Crystal & Case & Theory & Remark & Initial-state O 1s core-level binding energy shift relative to the O average in the defect-free film [eV] & Initial-state ΔBE(O 1s) vs. the same atom without the defect [eV] \\
\hline
amorphous InGaZnO4 (cooled at 3 K/ps) & O atom (bonded to 1 In, 1 Ga and 1 Zn; 3.96 Å from the defect) at interstitial H (charge -1; as H on metal; nearest metals Zn at 1.8 Å, Zn at 2.0 Å, Ga at 2.0 Å, Ga at 2.8 Å and Zn at 3.1 Å) & r²SCAN & not checked against measurements; a learned potential made the glass; usually not the lowest form at this charge; without the cell's charged background, about 0.2 eV higher per unit of positive charge; with the core hole its sign may differ & -0.38 & -0.02 \\